Computed values

Formula; Symmetry; Case; Functional; Remark; Result
HfZrO4; Pc, monoclinic; Al at the Zr position neighboring C at the O position, polar orthorhombic phase, Hf and Zr in alternate (001) planes, charge 0, spin 1/2, on the O site with 1 Hf and 2 Zr at a mean 2.11 Å, about C1 symmetry, nucleus: O with 1 Zr at 2.03 Å and 2 Hf at 2.04 to 2.12 Å, 3.07 Å from the atom with the most spin; HSE06; the sign means little, as η is near 1; "¹⁷O nuclear quadrupole coupling e²Qq/h -0.61 MHz; electric field gradient asymmetry parameter 0.90"
alpha-Al2O3; R-3c; Pd on Al's site, charge -2, spin 1/2, about C1 symmetry, nucleus: O with 3 Al at 1.75 to 1.87 Å and 1 Pd at 2.13 Å, 2.13 Å from the atom with the most spin; r2SCAN on HSE06 geometries; -; "¹⁷O nuclear quadrupole coupling e²Qq/h 2.14 MHz; net spin within the atom's Voronoi cell 0.017 electrons"
monoclinic ZrO2; P21/c; N on O's site next to Sc on Zr's site, charge +1, spin 1/2, on the O site with 3 Zr at a mean 2.09 Å, about C1 symmetry, nucleus: O with 1 N at 1.38 Å, 1 Sc at 2.27 Å and 2 Zr at 2.28 Å, 1.38 Å from the atom with the most spin; r2SCAN on HSE06 geometries; -; "¹⁷O nuclear quadrupole coupling e²Qq/h -11.5 MHz; net spin within the atom's Voronoi cell 0.121 electrons"
baddeleyite-type HfO2; -; Ta at the Hf position neighboring Y at the Hf position, charge -1, spin 1/2, about C1 symmetry, nucleus: O with 3 Hf at 2.11 to 2.28 Å and 1 Ta at 2.21 Å, 2.21 Å from the atom with the most spin; r2SCAN on HSE06 geometries; the sign means little, as η is near 1; ¹⁷O nuclear quadrupole coupling e²Qq/h -1.20 MHz